Simulation summary

Task: estimate the PET-OMAD-S (machine-learned potential) result for the (110) surface of Heusler ScCu₂Ga (Fm3̄m) (6.5-Å-thick slab).
Answer: surface energy 1.45 J/m2